formula; symmetry; system; method; theoretical lowest direct band-gap energy E_dir [eV]
BNbO4; F-43m; (110) surface, 8.1 Å film; vdW-DF2; 0.456